Computed values

Ni5Ag4 [I4/m] | SevenNet-l3i5 (machine-learned potential) | atomic volume 14.5 A^3/atom
trigonal MoW2Se4Te2 [P3m1] | HSE | calculated smallest direct gap 1.251 eV